Calculated properties

We ran r2SCAN+rVV10 on a 3-atom palladium cluster on oxygen-covered Mo(110) (1/2 monolayer, three-fold hollows, 2×1) (lowest form found, including any reaction with the surface) (remark: this method missed its lab check; it reacts with the surface, and a lower structure may well be missing; this method wrongly makes the bulk metal magnetic) and found that its energy per atom relative to the bulk metal is 0.21 eV.
We ran CCSD(T)//ωB97X-D3(BJ) on the gas-phase reaction of RhCl3 with H2O giving the oxidative-addition product RhH(OH)Cl3 (remark: the same calculation in ωB97M-V missed its lab check on activation energies; a ground state's spin is unsure; its basis overbinds saddles with such heavy atoms, so the barrier is probably too low) and found that its activation enthalpy at 298 K (from separated reactants, triplet path) is 122.7 kJ/mol.
When an O atom (bonded to 3 Ga; 2.82 Å from the defect) at an O vacancy holding one H (charge +1; as H on metal; the missing O was bonded to 3 Ga; nearest metals Ga at 1.8 Å, Ga at 2.1 Å, Ga at 2.4 Å, Ga at 3.2 Å and Ga at 3.5 Å) in amorphous Ga$_{2}$O$_{3}$ (a-Ga$_{2}$O$_{3}$) is calculated with r2SCAN meta-GGA (remark: such values missed their lab check; a learned potential made the glass), the quadrupole coupling C_Q of ¹⁷O is 6.58 MHz and the field-gradient asymmetry η is 0.28.
When an O atom (neighbours In at 2.21 Å (which has 5 O), In at 2.29 Å (5 O), In at 2.31 Å (5 O), In at 2.39 Å (5 O); 1.84 Å from the defect) at an O vacancy (charge +2; the missing O was bonded to 4 In and 1 Zn; nearest metals In at 2.3 Å, In at 2.3 Å, Zn at 2.4 Å, In at 2.4 Å and In at 2.5 Å) in amorphous In-Zn-O with In:Zn = 2:1 (1 eV broadening, energy scale calibrated to ZnO's measured peak) is calculated with LAK with a full core hole on r2SCAN geometries (remark: such values missed their lab check; a learned potential made the glass), the onset of the O K-edge absorption (where the cross-section reaches 0.25 Mb) is 531.06 eV, the centroid of the O K-edge absorption (over 528 to 548 eV) is 537.80 eV, the peak energy of the O K-edge absorption (1st of 3 peaks) is 532.2 eV, the peak energy of the O K-edge absorption (2nd of 3 peaks) is 537.6 eV and the peak energy of the O K-edge absorption (3rd of 3 peaks) is 543.0 eV.
When anatase-phase TiO$_{2}$ with 1 Nd substituted for Ti and 1 H inserted interstitially in a cell of 16 formula units (lowest arrangement found, stress-free, space group Pm, the ideal anatase cell's axes a ≤ b) is calculated with DFT (PBEsol) (remark: the same calculation in PBEsol on the r2SCAN+rVV10 structure missed its lab check), the optical permittivity along a is 6.43, the optical permittivity along b is 6.30 and the optical permittivity along c is 5.85.
When P on a lattice site neighboring Bi on a lattice site ($\mathrm{P_{Ge}}$–$\mathrm{Bi_{Ge}}$) in diamond-cubic germanium (in its lowest form at each charge) is calculated with r2SCAN meta-GGA, the lowest principal value of the elastic dipole (positive if it expands the crystal) (charge 0) is 3.5 eV, the middle principal value of the elastic dipole (positive if it expands the crystal) (charge 0) is 3.5 eV and the highest principal value of the elastic dipole (positive if it expands the crystal) (charge 0) is 10.4 eV.
When V_O near the a-SiO$_{2}$/a-InGaZnO$_{4}$ interface (5.6 Å into the amorphous SiO2 from interface 1) is calculated with HSE06 hybrid DFT (remark: one site in one model; one charge is only metastable; a lower state of another sort isn't counted; this method missed its lab check), the transition level above valence band of amorphous InGaZnO4 (+2/+1) is 3.46 eV.
When a C atom (bonded to 3 H and C; one of 4 alike) of intact adsorbed Hf(OEt)4 on Ru(0001) (clean surface) (coverage 0.63 per nm²) is calculated with RPBE ΔSCF on r2SCAN+rVV10 geometries (remark: its lab check passed, but had no case like this), the core-level C 1s binding energy (from the Fermi level, calibrated to one measured line) is 284.41 eV.
We ran r2SCAN ΔSCF on HSE06 geometries on an added S atom (bonded to 1 Si at 2.00 Å; 2.7 Å into the amorphous SiO2 from the interface) at a Si dangling bond (backed by three O) with added S (charge -1; 2.9 Å into the amorphous SiO2 from the interface) in a stack of Si(001) with an overlayer of SiO$_{2}$ (remark: atoms' shifts narrowly missed their lab check; one small model of the interface) and found that its core-level S 2p3/2 binding energy (from the valence band maximum of Si, calibrated to one measured line) is 159.37 eV.
We ran r2SCAN ΔSCF on an O atom (neighbours Ga at 1.89 Å (which has 4 O), Ga at 1.91 Å (5 O), Ga at 1.98 Å (5 O), Zn at 2.12 Å (4 O); 3.74 Å from the defect) at an O vacancy (charge +2; the missing O was bonded to 2 Ga and 1 Zn; nearest metals Zn at 2.2 Å, Ga at 2.9 Å, Ga at 3.4 Å, Ga at 3.4 Å and Zn at 3.4 Å) in amorphous Ga-Zn oxide (Ga:Zn = 2:1) (remark: not checked against measurements; a learned potential made the glass; includes a lasting rearrangement of the glass; without the cell's charged background, about 0.2 eV higher per unit of positive charge) and found that its core-level O 1s binding-energy shift (relative to its element's mean in the defect-free film) is 0.00 eV.
When a C atom (in C2H6In; bonded to 3 H and In; one of 2 alike) of the adsorbed product of the step InMe3 → InMe2* + Me* on clean rutile TiO$_{2}$(110) surface (coverage 0.87 per nm²) is calculated with PBEsol ΔSCF on r2SCAN+rVV10 geometries (remark: its lab check passed, but had no case like this; the product may have lower forms), the core-level C 1s binding energy (from the vacuum level of the adsorbate-free surface, calibrated to one measured line) is 289.62 eV.
When Li in an interstitial position neighboring Zn on a lattice site ($\mathrm{Li_{i}}$–$\mathrm{Zn_{Si}}$) in c-elemental silicon (charge 0, spin 1/2, about C1 symmetry, nucleus: Si with 4 Si at 2.36 to 2.37 Å, 3.82 Å from the atom with the most spin) is calculated with r2SCAN on HSE06 geometries (remark: probably depends on the cell's size), the net spin on the atom (in its Voronoi cell) is 0.028 electrons.
We ran LAK on r2SCAN geometries on In2O3 (Ia-3) with Mo on 3.12% of the In sites (9.5×10²⁰ cm⁻³) (periodic array of neutral dopants, site beside 6 O, at the undoped r2SCAN lattice, site symmetry -3, no spin-orbit coupling) (remark: not checked against measurements; another form is close in energy, and other methods may prefer it; dopant states pin the Fermi level, so the carrier count is an estimate) and found that its dopant scattering potential for electrons (rms matrix element times cell volume, between states 0.62 Å⁻¹ apart and 1.21 eV from the band edge) is 61 eV Å³.
When an O atom (bonded to 3 In; to 4 In without the defect; 3.64 Å from the defect) at an O vacancy (charge 0; the missing O was bonded to 3 In; nearest metals In at 1.5 Å, In at 2.2 Å, In at 2.6 Å, In at 3.5 Å and Zn at 3.5 Å) in amorphous phase of In-Ga-Zn-O with 5:1:6 cation stoichiometry is calculated with r2SCAN meta-GGA (remark: such values missed their lab check; a learned potential made the glass; includes a lasting rearrangement of the glass), the quadrupole coupling C_Q of ¹⁷O is 5.10 MHz and the field-gradient asymmetry η is 0.38.
When an O atom (bonded to 3 Ga and 1 Zn; 2.92 Å from the defect) at an O vacancy (charge 0; the missing O was bonded to 1 Ga and 3 Zn; nearest metals Zn at 1.2 Å, Ga at 1.4 Å, Zn at 3.0 Å, Zn at 3.2 Å and Ga at 3.2 Å) in amorphous phase of In-Ga-Zn-O with 1:3:2 cation stoichiometry is calculated with r2SCAN meta-GGA (remark: such values missed their lab check; a learned potential made the glass; includes a lasting rearrangement of the glass), the quadrupole coupling C_Q of ¹⁷O is 2.83 MHz and the field-gradient asymmetry η is 0.43.
When a C atom (in CH3; bonded to 3 H, and to Si of the surface) of reacted InMe3 (split into CH3In (on Ge and Si), CH3 (on Ge) and CH3 (on Si)) on p(2×2) asymmetric-dimer phase of clean Si$_{0.5}$Ge$_{0.5}$(100) (coverage 0.82 per nm²) is calculated with r2SCAN ΔSCF on r2SCAN+rVV10 geometries (remark: not checked against measurements; one random arrangement of the alloy; other products may be lower), the core-level C 1s binding-energy shift (relative to C bonded to 3 H and In in gaseous InMe3) is -0.46 eV, the initial-state part of the C 1s shift (relative to C bonded to 3 H and In in gaseous InMe3) is 1.10 eV and the final-state (screening) part of the C 1s shift (relative to C bonded to 3 H and In in gaseous InMe3) is -1.56 eV.
We ran rev-vdW-DF2 on Al(CH$_{3}$)$_{2}$F on the Al-terminated (10-11) surface of Ni$_{2}$Al$_{3}$ and found that its zero-point energy change on adsorption is 0.01 eV, its net Bader charge on the adsorbate is -0.37 e, its work function change on adsorption (one adsorbate per 1.21 nm²) is 0.41 eV and its highest harmonic wavenumber of the adsorbate is 2988 cm-1.
When a vacuum-separated Hf$_{0.5}$Zr$_{0.5}$O$_{2}$ (010) slab containing 6 cation planes and constructed from the antipolar orthorhombic structure (space group Pbca) (indexed on a 10.0 × 5.2 × 5.1 Å cell, Hf and Zr in alternate planes, with 2 H2O taken up on each face per 51 Å² cell) is calculated with r2SCAN+rVV10 (remark: not checked against measurements; the bare film is only metastable; sensitive to the arrangement of H), the change in ionisation energy from the bare film (from the bulk band edge, mean of both faces) is -1.44 eV.
We ran ωB97X-D3(BJ) on the TS of the protolysis MoCl$_{4}$(g) + HBr(g) → MoBrCl$_{3}$(g) + HCl(g) (triplet path) and found that its H-Cl distance (forming bond) is 1.33 Å and its H-Cl Mayer bond order (forming bond) is 0.81.
When chromium solute at the Σ11[1-10](113) symmetrical tilt grain boundary in face-centered cubic iridium (one solute atom per 0.86 nm²) is calculated with r2SCAN meta-GGA (remark: this method missed its lab check), the segregation energy from a substitutional site in bulk Ir (negative if bound) (most stable site) is 0.00 eV.
We ran HSE06 hybrid DFT on an O-vacancy–Cl complex near the interface of HfO$_{2}$ on SiO$_{2}$ on Si(001) (0.1 Å into the amorphous SiO2 from interface 1, the upper (001) face of Si against SiO2) (remark: one site in one model; a metastable level; the passivant doesn't stay bonded at the defect; its rebonding leaves an atom further out short of a bond; this method missed its lab check) and found that its transition level above valence band of Si (+1/0) is 0.34 eV.
When diffusion of the interstitial O along the coincidence interface of Al3Sc(111) with two sheets of graphene (matched at 3:16 surface cells, rotated by 30°, graphene strained by 1.8% and 1.8%) is calculated with r2SCAN+rVV10 (remark: the same calculation in r2SCAN missed its lab check; an idealized interface), the segregation energy from the same defect in bulk Al3Sc (negative if bound) is -1.63 eV.
When a substitutional S impurity at the N site neighboring a substitutional Mg impurity at the Al site ($\mathrm{S_{N}}$–$\mathrm{Mg_{Al}}$) in wurtzite aluminium nitride (space group P6$_{3}$mc) (charge +1, spin 1/2, about Cs symmetry, nucleus: Mg with 4 N at 1.97 to 2.41 Å and 1 S at 2.35 Å, part of the defect, 2.12 Å from the atom with the most spin) is calculated with HSE06 hybrid DFT (remark: the isotropic part lacks core polarization), the principal ²⁵Mg hyperfine value (smallest in size) is -1.86 MHz, the principal ²⁵Mg hyperfine value (middle in size) is 4.30 MHz and the principal ²⁵Mg hyperfine value (largest in size) is 4.31 MHz.
We ran r2SCAN + Landauer transport on Ti_Al at the Σ11 (113)[1-10] STGB in L1₂ Al$_{3}$Sc (1.81 solute atoms per nm²) (remark: this method missed its lab check on pure metals' clean boundaries; the functionals differ widely on the added resistance; what a magnetic solute adds depends strongly on the functional; the functionals differ on the solute's moment; may not be converged) and found that its specific resistance of one spin channel alone (spin up) is 3.16 fΩ m² and its specific resistance of one spin channel alone (spin down) is 2.91 fΩ m².
When interstitial O near the interface of amorphous HfO2 on amorphous InGaZn4O7 (1.0 Å into the amorphous InGaZn4O7 from interface 2, bonded to 2 O at charge +2, bonded to 2 Hf + 1 Zn at charge -2, Fermi level at the VBM of amorphous InGaZn4O7, against O2 molecules) is calculated with HSE06 hybrid DFT (remark: one site in one model; includes a wider rearrangement of the stack; not converged with the cell's size; its depth differs with its charge; not checked against measurements), the formation energy (charge -2) is 4.85 eV.
When the reaction Si-H + CH3OH → Si-OCH3 + H2 of one molecule with one Si-H bond in amorphous hydrogenated silicon carbide (a-SiC:H) containing 42 at.% hydrogen (Si$_{40}$C$_{44}$H$_{60}$ model) (at one 1.49 Å bond picked for a low transition state, with the attacked Si bonded to 1 H and 3 C, and the leaving H to 1 Si) is calculated with PBE0-D3(BJ) on r2SCAN+rVV10 geometries (remark: the same calculation in r2SCAN+rVV10 missed its lab check on reaction energies; the glass is a bond-switching model), the reaction energy (from the free gas and the empty glass, with the by-product removed to the gas, negative if favourable) is -0.83 eV.
We ran r2SCAN+rVV10 on a top Mn atom (originally bonded to 5 Cl) carrying 1 CNCH3 on (10-14) surface of MnCl$_{2}$ (1.58 nm² cell) and found that its Bader charge of the Mn atom is 1.43 e, its total Bader charge of the ligands is 0.06 e, its outward displacement of the Mn atom is 0.38 Å, its length of the Mn atom's shortest bond to the surface is 2.43 Å and its number of the Mn atom's remaining bonds to the surface is 3.
When the reaction SiH3* → SiH3(g) (desorption of a radical) at a surface C atom on otherwise H-covered C(001)-2×1 (diamond) (a neighbouring C bears H, 1.01 nm² cell) is calculated with RPBE//r2SCAN+rVV10 (remark: not checked against measurements), the desorption energy is 2.79 eV.
We ran HSE06-D3(BJ) on the band of the O-H stretch of weakly hydrogen-bonded OH bonded to Si (the lower in wavenumber of 2 such; one mode per cell) at the reacting site before the step O-SiMe3* + SiCl4 → O-SiCl3* + SiMe3Cl (earlier: SiMe3(NMe2) binds at O-H and loses NMe2 as HNMe2) on alpha-cristobalite SiO$_{2}$ (101) surface carrying 4.9 × 10¹⁴ single silanols/cm² (1.6 nm² cell) (remark: such values missed their lab check in r2SCAN+rVV10) and found that its harmonic wavenumber is 3795 cm-1.
We ran r2SCAN meta-GGA on H in an interstitial position neighboring a substitutional Ga impurity at the Al site ($\mathrm{H_{i}}$–$\mathrm{Ga_{Al}}$) in alpha-aluminum(III) oxide (space group R-3c) (net spin 0 μB at charge +1 and 1 μB at charge 0, in a metastable form at charge +1) (remark: one charge is never the lowest (negative U)) and found that its mass-weighted displacement ΔQ between the charge states (+1/0) is 2.22 amu^½ Å and its largest displacement of an atom between the charge states (+1/0) is 1.03 Å.
We ran binary-encounter-Bethe (BEB) theory on G0W0 levels//ωB97X-D3(BJ) on gaseous PtOBr2 (name: dibromooxoplatinum) (remark: not checked against measurements; a ground state's spin is unsure) and found that its electron-impact ionization rate coefficient (Maxwellian electrons, kT = 2 eV) is 4.2e-16 m³/s, its electron-impact ionization rate coefficient (Maxwellian electrons, kT = 3 eV) is 3.5e-15 m³/s, its electron-impact ionization rate coefficient (Maxwellian electrons, kT = 5 eV) is 2.3e-14 m³/s and its electron-impact ionization rate coefficient (Maxwellian electrons, kT = 10 eV) is 1.1e-13 m³/s.
We ran HSE06 ΔSCF on r2SCAN+rVV10 geometries on a C atom (in C12H10Co2O6; bonded to O, C and 2 Co) of reacted dicobalt hexacarbonyl tert-butylacetylene (rearranged) on pristine monoclinic ZrO$_{2}$(-111) (coverage 0.75 per nm²) (remark: its lab check passed, but had no case like this; other products may be lower; less sure, as electrons probably drifted into a level that the hole pulls down) and found that its core-level C 1s binding energy (from the vacuum level of the adsorbate-free surface, calibrated to one measured line) is 291.79 eV.